Crystal, System, Method, Remark, Midgap formation energy [eV], q minimizing the formation energy E_f(q) at EF = Eg/2 above the VBM [e]
Ge, "I_{Ge} center, with the pure elements as reservoirs", rev-vdW-DF2 with HSE06 band edges, an unsure finite-size correction; not checked against measurements, 3.21, 1